[HSE06] Cd3S2Se (space group P63mc): computed minimum direct energy gap = 1.758 eV
[PET-OMat-S (machine-learned potential)] Rb4Li4Te3Se (space group I4mm): V/N = 32 Å³ per atom